{"formula": "ordered Sn₀.₁₂₅Si₀.₈₇₅", "sg": "#146", "case": "under biaxial strain of +4.5% in the (0001) plane", "xc": "SCAN0", "strain energy per atom [meV/atom]": 40.03, "direction-averaged in-plane stress σ_ip (positive for tension) [GPa]": 7.170}
{"formula": "STeW", "sg": "#160", "case": "under biaxial strain of -1.5% in the (0001) plane", "xc": "rev-vdW-DF2", "strain energy per atom [meV/atom]": 6.782, "direction-averaged in-plane stress σ_ip (positive for tension) [GPa]": -3.314}
{"formula": "ordered Si₀.₅Ge₀.₅", "sg": "#38", "case": "+1.5% [100]/[001] shear strain", "xc": "GFN1-xTB (tight binding)", "strain energy per atom [meV/atom]": 0.784, "shearing stress [GPa]": 0.722}
{"formula": "ScIn2GaN4", "sg": "C2/m", "case": "-1.5% biaxial strain in the (010) plane", "xc": "r²SCAN", "strain energy per atom [meV/atom]": 6.779, "direction-averaged in-plane stress σ_ip (positive for tension) [GPa]": -6.421}